Calculated properties

[PBEsol] CaO₈Ti₂W in No. 12: transverse speed of sound in a polycrystal = 3.276 km/s, elastic Debye temperature = 472.3 K
[MACE-MPA-0 (machine-learned potential)] Al₈Nb₃Ti in No. 8: transverse speed of sound in a polycrystal = 4.039 km/s, elastic Debye temperature = 531.1 K
[PET-OMAD-S (machine-learned potential)] Mg12S10TeSe in C2: transverse speed of sound in a polycrystal = 2.572 km/s, elastic Debye temperature = 300.7 K
[MACE-MPA-0 (machine-learned potential)] Au₄Cu₅Ti in No. 12: transverse speed of sound in a polycrystal = 1.711 km/s, elastic Debye temperature = 233.7 K
[MACE-MPA-0 (machine-learned potential)] Al₄CoMnRh₂ in No. 107: transverse speed of sound in a polycrystal = 3.633 km/s, elastic Debye temperature = 511.0 K
[PET-OMAD-S (machine-learned potential)] As₇NPt₄ in No. 146: transverse speed of sound in a polycrystal = 2.556 km/s, elastic Debye temperature = 330.6 K
[MACE-MPA-0 (machine-learned potential)] MgZn2CoF8 in P-1: transverse speed of sound in a polycrystal = 3.128 km/s, elastic Debye temperature = 453.9 K
[PET-OMat-S (machine-learned potential)] Mg4ZnCd3S8 in P1: transverse speed of sound in a polycrystal = 2.437 km/s, elastic Debye temperature = 283.2 K
[r²SCAN] NiPdRu₂Sn₄Ta₄ in No. 82: transverse speed of sound in a polycrystal = 2.582 km/s, elastic Debye temperature = 321.0 K
[PET-OMat-S (machine-learned potential)] As₈Ge₃Hg₂Mg₂Pb in No. 5: transverse speed of sound in a polycrystal = 1.979 km/s, elastic Debye temperature = 218.8 K
[PBEsol] LaPt2Au2 in Immm: transverse speed of sound in a polycrystal = 1.138 km/s, elastic Debye temperature = 142.3 K
[PET-OMAD-S (machine-learned potential)] Br₅Cd₂ClCs₂ in No. 139: transverse speed of sound in a polycrystal = 1.697 km/s, elastic Debye temperature = 177.4 K
[SevenNet-l3i5 (machine-learned potential)] AgAuCu₂In₈ in No. 139: transverse speed of sound in a polycrystal = 1.166 km/s, elastic Debye temperature = 137.0 K
[MACE-MPA-0 (machine-learned potential)] Co₃HgZn₂Zr₃ in No. 38: transverse speed of sound in a polycrystal = 2.267 km/s, elastic Debye temperature = 298.6 K
[r²SCAN] Ca₂InPdPt in No. 5: transverse speed of sound in a polycrystal = 2.002 km/s, elastic Debye temperature = 235.5 K
[PET-OMat-S (machine-learned potential)] Al₅As₆In in No. 157: transverse speed of sound in a polycrystal = 3.041 km/s, elastic Debye temperature = 346.9 K
[SevenNet-0 (machine-learned potential)] As₃PPu₄ in No. 221: transverse speed of sound in a polycrystal = 1.770 km/s, elastic Debye temperature = 202.4 K
[PET-OMat-S (machine-learned potential)] CsNbSe₃TeTl₂ in No. 8: transverse speed of sound in a polycrystal = 0.970 km/s, elastic Debye temperature = 95.15 K
[r²SCAN] Cd₃MgY₂Zn in No. 8: transverse speed of sound in a polycrystal = 2.085 km/s, elastic Debye temperature = 243.7 K
[PBEsol] Ba2Nb2O7 in C2/m: transverse speed of sound in a polycrystal = 1.891 km/s, elastic Debye temperature = 233.8 K
[PET-OMat-S (machine-learned potential)] Au₄Cd₄InSn₃ in No. 215: transverse speed of sound in a polycrystal = 1.069 km/s, elastic Debye temperature = 124.9 K
[SevenNet-0 (machine-learned potential)] AuCu₃Sn₄Sr₂ in No. 1: transverse speed of sound in a polycrystal = 1.443 km/s, elastic Debye temperature = 169.1 K
[PET-OMAD-S (machine-learned potential)] Al₂Mo₂TaW₃ in No. 25: transverse speed of sound in a polycrystal = 3.018 km/s, elastic Debye temperature = 402.3 K
[PET-OMAD-S (machine-learned potential)] GaAl3AsP2Bi in Cm: transverse speed of sound in a polycrystal = 2.679 km/s, elastic Debye temperature = 310.8 K